First-principles data

the 6-cation-layer rutile (P42/mnm) GeO2(101) slab in vacuum (2×1 cell, with 1 × (O replaced by 2 Cl) on each face per 46 Å² cell) was studied in one-shot HSE06 on r2SCAN+rVV10 orbitals and geometries (remark: not checked against measurements; the k-mesh can miss a band edge), where its ionization potential (IP) at the face with the higher vacuum level equals 8.79 eV, its surface ionization potential on the side where the vacuum level lies lower equals 8.75 eV, its E_vac − E_CBM at the surface with the higher vacuum level equals 5.58 eV, its electron affinity (E_vac − E_C), lower-E_vac surface equals 5.54 eV and its computed energy band gap (counting any surface states) equals 3.21 eV.
Within HSE06 ΔSCF on r2SCAN+rVV10 geometries, a C atom (bonded to 3 H and O; one of 4 alike) of intact adsorbed Ti(OMe)4 on β-Si3N4(0001) (6.0 NH2/nm², 6.0 NH/nm²) (coverage 0.67 per nm²) (remark: its lab check passed, but had no case like this) is found to have a C 1s core ionization energy (relative to the vacuum level of the surface with no adsorbate, calibrated using one experimental peak) of 290.66 eV.
Within HSE06 on r2SCAN+rVV10 geometries, polar orthorhombic (Pca21) HfO2 with La on 3.12% of the cation sites and P on 3.12% of the cation sites (stress-free, one quasi-random Hf30LaPO64 cell, uniform polarization reversal through the tetragonal structure) (remark: the tetragonal structure is distorted) is found to have a computed energy band gap (at the transition state) of 5.97 eV.
the reaction AlH3(N(CH3)3)* → AlH2(N(CH3)3)* + H* on Al/Rh-terminated RhAl(110) precovered with 11.9 F per nm² (1.01 nm² cell) was studied in harmonic transition-state theory on RPBE//rev-vdW-DF2 (remark: the surface itself rearranges; the layer rearranges into a lower form than its reference; an adsorbed state may be short-lived; it may split as it lands; the layer has a lower arrangement that the search missed; the saddle has no imaginary mode on a rigid slab; counts from the reactant's rearranged layer; may include a further rebuilding of the surface; the saddle is mainly another motion than the bond's breaking; may be too fast, as any rise to the separated fragments isn't counted), where its decadic logarithm of the forward rate coefficient in s⁻¹ at 200 °C equals 9.8, its decadic logarithm of the forward rate coefficient in s⁻¹ at 300 °C equals 10.3 and its decadic logarithm of the forward rate coefficient in s⁻¹ at 400 °C equals 10.6.